DFT results

| Formula | Symmetry | Theory | Result |
|---|---|---|---|
| Tb3Ni19B10 | No. 12 | r2SCAN meta-GGA | plasma frequency 2.06 eV; rms Fermi velocity 1.78 ×10⁵ m/s; resistivity times mean free path 22.4 ×10⁻¹⁶ Ω m²; lowest plasma frequency 1.86 eV; highest plasma frequency 2.21 eV; resistivity times mean free path along best axis 19.8 ×10⁻¹⁶ Ω m² |
| D023 Pd3In | - | r2SCAN meta-GGA | plasma frequency 3.25 eV; rms Fermi velocity 6.36 ×10⁵ m/s; resistivity times mean free path 31.1 ×10⁻¹⁶ Ω m²; lowest plasma frequency 3.15 eV; highest plasma frequency 3.31 eV; resistivity times mean free path along best axis 29.3 ×10⁻¹⁶ Ω m² |
| Ca2RhPt3Ga4 | No. 115 | r2SCAN meta-GGA | plasma frequency 4.26 eV; rms Fermi velocity 6.02 ×10⁵ m/s; resistivity times mean free path 17.2 ×10⁻¹⁶ Ω m²; lowest plasma frequency 3.70 eV; highest plasma frequency 4.52 eV; resistivity times mean free path along best axis 15.0 ×10⁻¹⁶ Ω m² |
| Ca2Y2Pt3 | R-3m | r2SCAN meta-GGA | plasma frequency 3.59 eV; rms Fermi velocity 4.23 ×10⁵ m/s; resistivity times mean free path 17.3 ×10⁻¹⁶ Ω m²; lowest plasma frequency 3.06 eV; highest plasma frequency 3.82 eV; resistivity times mean free path along best axis 15.7 ×10⁻¹⁶ Ω m² |
| V2Ru3Ir3 | No. 6 | r2SCAN meta-GGA | plasma frequency 4.14 eV; rms Fermi velocity 3.25 ×10⁵ m/s; resistivity times mean free path 10.7 ×10⁻¹⁶ Ω m²; lowest plasma frequency 3.77 eV; highest plasma frequency 4.71 eV; resistivity times mean free path along best axis 8.50 ×10⁻¹⁶ Ω m² |
| HfMo3Mn8 | No. 156 | r2SCAN meta-GGA | plasma frequency 1.13 eV; rms Fermi velocity 1.02 ×10⁵ m/s; resistivity times mean free path 43.4 ×10⁻¹⁶ Ω m²; lowest plasma frequency 1.04 eV; highest plasma frequency 1.29 eV; resistivity times mean free path along best axis 34.4 ×10⁻¹⁶ Ω m² |
| Sr2Ca2In2N | No. 141 | r2SCAN meta-GGA | plasma frequency 2.27 eV; rms Fermi velocity 4.27 ×10⁵ m/s; resistivity times mean free path 42.8 ×10⁻¹⁶ Ω m²; lowest plasma frequency 1.67 eV; highest plasma frequency 2.51 eV; resistivity times mean free path along best axis 33.1 ×10⁻¹⁶ Ω m² |
| C15 CaPt2 | - | r2SCAN meta-GGA | plasma frequency 4.85 eV; rms Fermi velocity 4.95 ×10⁵ m/s; resistivity times mean free path 11.4 ×10⁻¹⁶ Ω m² |
| MnNiPd2 | No. 123 | r2SCAN meta-GGA | plasma frequency 6.16 eV; rms Fermi velocity 5.73 ×10⁵ m/s; resistivity times mean free path 8.92 ×10⁻¹⁶ Ω m²; lowest plasma frequency 6.11 eV; highest plasma frequency 6.27 eV; resistivity times mean free path along best axis 8.76 ×10⁻¹⁶ Ω m² |
| TiNbCu | P4/nmm | r2SCAN meta-GGA | plasma frequency 5.21 eV; rms Fermi velocity 4.27 ×10⁵ m/s; resistivity times mean free path 8.05 ×10⁻¹⁶ Ω m²; lowest plasma frequency 3.70 eV; highest plasma frequency 5.82 eV; resistivity times mean free path along best axis 6.41 ×10⁻¹⁶ Ω m² |
| Ca3Pd7Au2 | No. 166 | r2SCAN meta-GGA | plasma frequency 3.28 eV; rms Fermi velocity 4.04 ×10⁵ m/s; resistivity times mean free path 20.0 ×10⁻¹⁶ Ω m²; lowest plasma frequency 3.03 eV; highest plasma frequency 3.40 eV; resistivity times mean free path along best axis 19.1 ×10⁻¹⁶ Ω m² |
| SrOs2P2 | No. 139 | r2SCAN meta-GGA | plasma frequency 3.68 eV; rms Fermi velocity 5.26 ×10⁵ m/s; resistivity times mean free path 20.1 ×10⁻¹⁶ Ω m²; lowest plasma frequency 3.13 eV; highest plasma frequency 3.92 eV; resistivity times mean free path along best axis 18.2 ×10⁻¹⁶ Ω m² |
| Y3RhPt2Zn2Sn | No. 38 | r2SCAN meta-GGA | plasma frequency 3.42 eV; rms Fermi velocity 3.80 ×10⁵ m/s; resistivity times mean free path 17.3 ×10⁻¹⁶ Ω m²; lowest plasma frequency 2.57 eV; highest plasma frequency 4.58 eV; resistivity times mean free path along best axis 10.1 ×10⁻¹⁶ Ω m² |
| PtSn4 | No. 68 | r2SCAN meta-GGA | plasma frequency 3.79 eV; rms Fermi velocity 6.94 ×10⁵ m/s; resistivity times mean free path 25.1 ×10⁻¹⁶ Ω m²; lowest plasma frequency 3.60 eV; highest plasma frequency 4.02 eV; resistivity times mean free path along best axis 23.1 ×10⁻¹⁶ Ω m² |
| Sr2CaZn | No. 44 | r2SCAN meta-GGA | plasma frequency 2.25 eV; rms Fermi velocity 2.93 ×10⁵ m/s; resistivity times mean free path 32.9 ×10⁻¹⁶ Ω m²; lowest plasma frequency 1.44 eV; highest plasma frequency 3.05 eV; resistivity times mean free path along best axis 22.2 ×10⁻¹⁶ Ω m² |
| YAu3Ga2 | C2/m | r2SCAN meta-GGA | plasma frequency 3.79 eV; rms Fermi velocity 5.59 ×10⁵ m/s; resistivity times mean free path 20.2 ×10⁻¹⁶ Ω m²; lowest plasma frequency 3.13 eV; highest plasma frequency 4.56 eV; resistivity times mean free path along best axis 14.0 ×10⁻¹⁶ Ω m² |
| CrFeRh2 | No. 119 | r2SCAN meta-GGA | plasma frequency 3.84 eV; rms Fermi velocity 2.86 ×10⁵ m/s; resistivity times mean free path 11.1 ×10⁻¹⁶ Ω m²; lowest plasma frequency 3.40 eV; highest plasma frequency 4.60 eV; resistivity times mean free path along best axis 8.79 ×10⁻¹⁶ Ω m² |
| Hf4Ru3Ir | No. 139 | r2SCAN meta-GGA | plasma frequency 4.35 eV; rms Fermi velocity 5.55 ×10⁵ m/s; resistivity times mean free path 15.7 ×10⁻¹⁶ Ω m²; lowest plasma frequency 3.77 eV; highest plasma frequency 4.61 eV; resistivity times mean free path along best axis 13.8 ×10⁻¹⁶ Ω m² |
| CoIn2TeO8 | Cmmm | r²SCAN+U | plasma frequency 1.51 eV; rms Fermi velocity 2.27 ×10⁵ m/s; resistivity times mean free path 54.5 ×10⁻¹⁶ Ω m²; lowest plasma frequency 1.05 eV; highest plasma frequency 2.01 eV; resistivity times mean free path along best axis 39.1 ×10⁻¹⁶ Ω m² |
| Ca6Pd2Ga | No. 71 | r2SCAN meta-GGA | plasma frequency 2.43 eV; rms Fermi velocity 3.34 ×10⁵ m/s; resistivity times mean free path 31.3 ×10⁻¹⁶ Ω m²; lowest plasma frequency 1.81 eV; highest plasma frequency 3.10 eV; resistivity times mean free path along best axis 21.7 ×10⁻¹⁶ Ω m² |
| Ca2RhSnGe | No. 12 | r2SCAN meta-GGA | plasma frequency 2.89 eV; rms Fermi velocity 4.44 ×10⁵ m/s; resistivity times mean free path 28.0 ×10⁻¹⁶ Ω m²; lowest plasma frequency 1.75 eV; highest plasma frequency 4.10 eV; resistivity times mean free path along best axis 14.8 ×10⁻¹⁶ Ω m² |
| Sc4CoRh2 | R-3m | r2SCAN meta-GGA | plasma frequency 2.50 eV; rms Fermi velocity 2.78 ×10⁵ m/s; resistivity times mean free path 24.2 ×10⁻¹⁶ Ω m²; lowest plasma frequency 2.49 eV; highest plasma frequency 2.52 eV; resistivity times mean free path along best axis 23.5 ×10⁻¹⁶ Ω m² |
| Tl3U3ZrS8 | No. 166 | r²SCAN+rVV10 | plasma frequency 0.89 eV; rms Fermi velocity 2.27 ×10⁵ m/s; resistivity times mean free path 164 ×10⁻¹⁶ Ω m²; lowest plasma frequency 0.16 eV; highest plasma frequency 1.08 eV; resistivity times mean free path along best axis 113 ×10⁻¹⁶ Ω m² |
| Ho4Zn5Ge6 | No. 36 | r2SCAN meta-GGA | plasma frequency 1.34 eV; rms Fermi velocity 4.21 ×10⁵ m/s; resistivity times mean free path 125 ×10⁻¹⁶ Ω m²; lowest plasma frequency 1.00 eV; highest plasma frequency 1.54 eV; resistivity times mean free path along best axis 98.6 ×10⁻¹⁶ Ω m² |
| LaYAs | No. 139 | r²SCAN+rVV10 | plasma frequency 3.83 eV; rms Fermi velocity 4.63 ×10⁵ m/s; resistivity times mean free path 17.4 ×10⁻¹⁶ Ω m²; lowest plasma frequency 1.93 eV; highest plasma frequency 4.49 eV; resistivity times mean free path along best axis 13.3 ×10⁻¹⁶ Ω m² |
| Ti3ZnC | No. 221 | r2SCAN meta-GGA | plasma frequency 3.46 eV; rms Fermi velocity 3.34 ×10⁵ m/s; resistivity times mean free path 13.9 ×10⁻¹⁶ Ω m² |
| NbCoRhIn | No. 216 | r2SCAN meta-GGA | plasma frequency 1.05 eV; rms Fermi velocity 2.14 ×10⁵ m/s; resistivity times mean free path 99.3 ×10⁻¹⁶ Ω m²; spin polarisation of current 100 % |
| Nb2NiSe4 | No. 12 | r2SCAN meta-GGA | plasma frequency 1.52 eV; rms Fermi velocity 1.88 ×10⁵ m/s; resistivity times mean free path 44.7 ×10⁻¹⁶ Ω m²; lowest plasma frequency 1.16 eV; highest plasma frequency 1.92 eV; resistivity times mean free path along best axis 27.9 ×10⁻¹⁶ Ω m² |
| Mg14GaBi | No. 38 | r2SCAN meta-GGA | plasma frequency 4.95 eV; rms Fermi velocity 7.67 ×10⁵ m/s; resistivity times mean free path 16.3 ×10⁻¹⁶ Ω m²; lowest plasma frequency 4.85 eV; highest plasma frequency 5.02 eV; resistivity times mean free path along best axis 15.9 ×10⁻¹⁶ Ω m² |
| Sc2Mg2Ti | No. 139 | r2SCAN meta-GGA | plasma frequency 2.61 eV; rms Fermi velocity 3.50 ×10⁵ m/s; resistivity times mean free path 29.4 ×10⁻¹⁶ Ω m²; lowest plasma frequency 1.90 eV; highest plasma frequency 2.89 eV; resistivity times mean free path along best axis 25.7 ×10⁻¹⁶ Ω m² |
| Ba3LaY2Te6 | No. 12 | r²SCAN+rVV10 | plasma frequency 3.51 eV; rms Fermi velocity 5.97 ×10⁵ m/s; resistivity times mean free path 24.8 ×10⁻¹⁶ Ω m²; lowest plasma frequency 3.25 eV; highest plasma frequency 3.63 eV; resistivity times mean free path along best axis 23.0 ×10⁻¹⁶ Ω m² |
| TbCoSi | No. 129 | r2SCAN meta-GGA | plasma frequency 2.27 eV; rms Fermi velocity 2.93 ×10⁵ m/s; resistivity times mean free path 31.6 ×10⁻¹⁶ Ω m²; lowest plasma frequency 1.71 eV; highest plasma frequency 2.50 eV; resistivity times mean free path along best axis 26.5 ×10⁻¹⁶ Ω m² |